At the HISS level, Ag4LaBa3 (110) (P4/mmm, #123) (13.9 Å film) shows a calculated band gap of 0.00 eV. At the r2SCAN+rVV10 level, a sheet of PtSe2Br2 (C2/m) (1 layer) shows a formation enthalpy of -0.44 eV atom⁻¹. At the r2SCAN+rVV10 level, a substitutional sulfur impurity at the oxygen site (SO) (site 1 of 2) in TaInMn2O6 (R3, #146) (1 in 24) (remark: doubtful: it includes the strain energy of another functional's geometry) shows an energy of substitution of 3.41 eV. According to EV93, clinopyroxene CaZnGe2O6 (C2/c) has a calculated smallest valence-to-conduction band gap at the same k-point of 3.244 eV. According to r²SCAN, a neutral Zn-on-Ge antisite in Y3PdZn3Ge2 (P31m) (54-atom cell) has a near-Fermi-level density of states (DOS, window half-width ≈ 0.4 eV) of 0.394 states/eV per atom. According to SCAN+rVV10, MnKSb (100) (P4/nmm, #129) (11.4 Å film) (remark: not the ground state) has a magnetic moment per atom of 1.56 μB per atom. At the PBEsol level, the (100) surface of Fe5Ga (Cmmm) (3.9 Å film) shows a work function Φ of 4.87 eV. At the PBEsol level, Sn2GaY6 (10-10) (P-62m, #189) (7.1 Å film) shows a calculated band gap of 0.00 eV. According to HSE06, Ga2CuZnEu (I212121, #24) has a near-Fermi-level density of states (DOS, window half-width ≈ 0.4 eV) of 0.391 states/eV per atom, a spin polarization ratio near the Fermi energy of 4.81 % and a maximum site-projected spin moment of 6.931 Bohr magnetons. At the HLE17 level, Bi3Yb4 (I-43d, #220) shows a near-Fermi-level density of states (DOS, window half-width ≈ 0.4 eV) of 0.629 states/eV per atom. According to HSE12, a substitutional zirconium impurity at the vanadium site (Zr_V) (next to 3 Ge and 7 Si) in ordered VMoGe1.5Si2.5 (Amm2, #38) (1 in 6) has a near-Fermi-level density of states (DOS, window half-width ≈ 0.4 eV) of 0.237 states/eV per atom. According to HISS, Hf3C2 (11-20) (R-3m, #166) (4.9 Å film) has a work function Φ of 3.30 eV. According to r²SCAN, AuYSi (11-20) (P-6m2, #187) (6.4 Å film) has a work function Φ of 4.17 eV. According to HSE06, ordered BeSn0.5Ge0.5P2 (100) (I-4, #82) (13.2 Å film) (remark: doubtful: the cells may differ in a second way, such as a distortion that only some of them made, so their differences needn't come from the stated change) has a CBM depth below vacuum of 4.88 eV. At the rVV10 level, a sheet of VTeSe4 (P-1) (2 layers) shows a calculated band gap of 0.00 eV. According to r²SCAN, the (100) surface of Ga3AlBAs5 (Imm2) (3.8 Å film) has a mean NN distance of 2.280 Å, a film thickness (nucleus to nucleus) of 5.273 Å and a shortest interatomic distance of 1.980 Å. At the r²SCAN level, GaLa2Te (001) (Cmcm, #63) (13.1 Å film) shows a near-Fermi-level density of states (DOS, window half-width ≈ 0.2 eV) of 0.771 states/eV per atom. According to HISS, a substitutional molybdenum impurity at the magnesium site (MoMg) in chalcopyrite magnesium silicon phosphide (I-42d, #122) (6.25% Mo) has a calculated energy of the lowest unoccupied state relative to the highest occupied state of 1.352 eV. According to HSE06, In2PdIrBa (100) (P4/nmm, #129) (4.7 Å film) has a work function Φ of 2.68 eV. At the PBEsol level, Li4IrO4 (I4/m) (remark: not the ground state; doubtful) shows an electron band mass of 3.54 m_0. At the vdW-DF3-opt1 level, Zn6Au6Ca (P6/mmm, #191) shows a near-Fermi-level density of states (DOS, window half-width ≈ 0.4 eV) of 0.331 states/eV per atom. At the rev-vdW-DF2 level, a substitutional bromine impurity at the sulfur site (BrS) (site 2 of 4) in Y5S7 (C2/m, #12) (1 in 21) (remark: doubtful: it includes the strain energy of another functional's geometry) shows an energy of substitution of 0.96 eV. At the r2SCAN+SOC level, a substitutional nickel impurity at the copper site (NiCu) in InCu2Sc2 (P4/mbm, #127) (1 in 12) shows a near-Fermi-level density of states (DOS, window half-width ≈ 0.4 eV) of 0.631 states/eV per atom. At the r2SCAN+rVV10 level, InNb8 (110) (I4/mmm, #139) (13.9 Å film) shows a near-Fermi-level density of states (DOS, window half-width ≈ 0.2 eV) of 1.077 states/eV per atom. According to r2SCAN+rVV10, a substitutional fluorine impurity at the oxygen site (FO) (next to 2 Mn and 1 Pd) in a sheet of PdMnO4 (1 in 24) (remark: not the ground state) has a VBM depth below vacuum of 7.44 eV. According to r²SCAN, a substitutional nitrogen impurity at the oxygen site (NO) in antiperovskite rubidium auride oxide (1 in 7) has a lattice constant a of 5.530 Å, an avg. dopant–NN distance (6 neighbors) of 2.861 Å and a change in cell volume per atom of 1.129 %. According to HSE06, a neutral Hf vacancy (site 3 of 3) in Hf10Ge7 (P-31m) (34-atom cell) has a near-Fermi-level density of states (DOS, window half-width ≈ 0.4 eV) of 0.430 states/eV per atom. According to r²SCAN, MgLiFrTe2 (I-4m2, #119) (remark: doubtful) has a direction-averaged hole mass m_h (harmonic mean) of 0.775 m_0. According to r²SCAN, a neutral tin vacancy (VSn) in SnCoK2O4 (I-4, #82) (32-atom cell) has an average displacement of first-nearest-neighbor atoms away from the defect site of 0.269 Å and a maximum host-atom displacement Δr_max of 0.483 Å. According to r²SCAN, a substitutional niobium impurity at the tantalum site (NbTa) in AlTa4Si (P4/mcc, #124) (1 in 16) has a near-Fermi-level density of states (DOS, window half-width ≈ 0.4 eV) of 0.556 states/eV per atom. At the HSE06 level, InCuSc (11-20) (P63/mmc, #194) (4.5 Å film) shows a near-Fermi-level density of states (DOS, window half-width ≈ 0.2 eV) of 0.621 states/eV per atom. At the PBEsol+DMFT level, Co2HfSc (110) (P4/mmm, #123) (4.4 Å film) shows a maximum dynamically screened moment of a d shell in the paramagnetic state of 0.208 Bohr magnetons, a highest instantaneous on-site magnetic moment of the d electrons of 1.433 Bohr magnetons and a ratio of the quasiparticle effective mass to the band mass of 1.289.